DFT results

Formula  Symmetry  System  Method  Remark  Result
CGe2Si5  P3m1  -  HSE  -  average DOS within approximately ±0.2 eV of the Fermi level 0.031 states/eV per atom
Sc2HfSnC  P4/mmm  -  GGA-PBEsol  -  average DOS within approximately ±0.2 eV of the Fermi level 0.515 states/eV per atom; Hill shear modulus 88.34 GPa; Hill Young's modulus EH 214.3 GPa; C11 248.7 GPa; C12 47.99 GPa; C13 57.23 GPa
WRuAg₂  Cmcm  -  HSE  -  average DOS within approximately ±0.2 eV of the Fermi level 0.442 states/eV per atom
dicobalt nitride  Pnnm  +0.8% (001) biaxial strain  mBEEF  -  average DOS within approximately ±0.2 eV of the Fermi level 0.735 states/eV per atom; elastic strain energy 1.494 meV/atom; mean biaxial stress (tension positive) 3.590 GPa
AlZn3  R-3m  +1.5% biaxial strain in the (0001) plane  r²SCAN-L  -  average DOS within approximately ±0.2 eV of the Fermi level 0.289 states/eV per atom; average Fermi velocity 13.62 10⁵ m/s
CaZnO₂  P4/mmm  -  WC  -  average DOS within approximately ±0.2 eV of the Fermi level 0.076 states/eV per atom
In₄AlN₂Sb₃  R3m  lattice fixed to that of In₄AlN₂As₃  r²SCAN+SOC  doubtful  average DOS within approximately ±0.2 eV of the Fermi level 0.155 states/eV per atom
NbMo₂Si₆  C222  (001) plane strained biaxially by +2%, remaining dimensions unchanged  GGA-PBEsol  -  average DOS within approximately ±0.2 eV of the Fermi level 0.288 states/eV per atom; elastic strain energy 15.70 meV/atom; mean biaxial stress (tension positive) 8.733 GPa
RbF₂  I4/mmm  -  LDA (VWN)  -  average DOS within approximately ±0.2 eV of the Fermi level 1.364 states/eV per atom; average Fermi velocity 1.273 10⁵ m/s
Ti₂Hf₂CN₃  Imm2  -  rSCAN  -  average DOS within approximately ±0.2 eV of the Fermi level 0.318 states/eV per atom
tetragonal germanium phosphide  -  -  rev-vdW-DF2  -  average DOS within approximately ±0.2 eV of the Fermi level 0.215 states/eV per atom; average Fermi velocity 14.30 10⁵ m/s; energy difference ΔE with respect to the P3̄m1 phase 3.90 meV/atom
Sr₂Rh  Fm3̄m  -  LDA  -  average DOS within approximately ±0.2 eV of the Fermi level 0.904 states/eV per atom; average Fermi velocity 3.503 10⁵ m/s
Sc₃Al  I4/mmm  lattice fixed to that of Sc₃Ga  OFR2  -  average DOS within approximately ±0.2 eV of the Fermi level 1.023 states/eV per atom; average Fermi velocity 1.762 10⁵ m/s
TaZr3CN3  P4mm  -  r²SCAN  -  average DOS within approximately ±0.2 eV of the Fermi level 0.320 states/eV per atom
B2 MgLa  Pm-3m  -  r²SCAN+D3(BJ)  -  average DOS within approximately ±0.2 eV of the Fermi level 0.994 states/eV per atom; average Fermi velocity 3.702 10⁵ m/s; intraband plasma frequency ωp (isotropic average) 3.731 eV; bulk resistivity × MFP, directional mean 15.40 10⁻¹⁶ Ω m²
NiCuBi2  P-3m1  -  GAM  -  average DOS within approximately ±0.2 eV of the Fermi level 0.421 states/eV per atom; average Fermi velocity 6.726 10⁵ m/s
Cu2Sn  P-3m1  on the lattice of Cu2Al  r²SCAN+SOC  -  average DOS within approximately ±0.2 eV of the Fermi level 0.279 states/eV per atom
YZnGa  P6₃mc  under 12 GPa  HSE12  -  average DOS within approximately ±0.2 eV of the Fermi level 0.088 states/eV per atom
Mo₄W₃Al  Pmmm  lattice fixed to that of Ta₄W₃Al  HSE  -  average DOS within approximately ±0.2 eV of the Fermi level 0.654 states/eV per atom
In₃C₂  R3̄m  -  r²SCAN  -  average DOS within approximately ±0.2 eV of the Fermi level 0.454 states/eV per atom
NbPt₃  P4/mmm  -  r²SCAN  -  average DOS within approximately ±0.2 eV of the Fermi level 0.759 states/eV per atom; average Fermi velocity 5.718 10⁵ m/s; intraband plasma frequency ωp (isotropic average) 7.073 eV; intraband plasma energy for polarisation parallel to the basal plane 7.983 eV; intraband plasma energy for polarisation parallel to the c axis 4.756 eV; bulk resistivity × MFP, directional mean 6.471 10⁻¹⁶ Ω m²
Mg3Co2Ga  P4/mmm  -  PBEsol+SOC  doubtful: the run may have ended in a false, metastable or unconverged electronic or spin state  average DOS within approximately ±0.2 eV of the Fermi level 1.335 states/eV per atom; maximum spin magnetic moment on a single atom 0.009 μB
In₂Ga₂N₃As  P3m1  -  r²SCAN  -  average DOS within approximately ±0.2 eV of the Fermi level 0.070 states/eV per atom
ZrNiCu₄  F4̄3m  lattice fixed to that of ZrAuCu₄  HSE  -  average DOS within approximately ±0.2 eV of the Fermi level 0.324 states/eV per atom
BaLaNi₂P₂  P3̄m1  lattice fixed to that of BaLaNi₂As₂  r²SCAN  -  average DOS within approximately ±0.2 eV of the Fermi level 0.404 states/eV per atom
HfV₂C₂  R3̄m  -  HSEsol  -  average DOS within approximately ±0.2 eV of the Fermi level 0.240 states/eV per atom
HfZr₂Ru₃  P4/mmm  [001] axis strained uniaxially by -3%  r²SCAN+rVV10  -  average DOS within approximately ±0.2 eV of the Fermi level 0.257 states/eV per atom
V₄Au  I4/m  -  r²SCAN  -  average DOS within approximately ±0.2 eV of the Fermi level 1.017 states/eV per atom
V₄WC₄  I4/m  -  HSEsol+SOC  -  average DOS within approximately ±0.2 eV of the Fermi level 0.345 states/eV per atom
Al₂BiSbTe₄  P2/m  -  HSE  -  average DOS within approximately ±0.2 eV of the Fermi level 0.356 states/eV per atom
Cu₂Co₂PtNi  P4/mmm  -0.5% (001) biaxial strain  LDA  -  average DOS within approximately ±0.2 eV of the Fermi level 1.210 states/eV per atom; spin polarization near EF -65.98 %; maximum spin magnetic moment on a single atom 1.662 μB
V₂FePd₅  I4/mmm  lattice fixed to that of Co₂FePd₅  r²SCAN  -  average DOS within approximately ±0.2 eV of the Fermi level 0.924 states/eV per atom; spin polarization near EF -19.03 %; maximum spin magnetic moment on a single atom 3.524 μB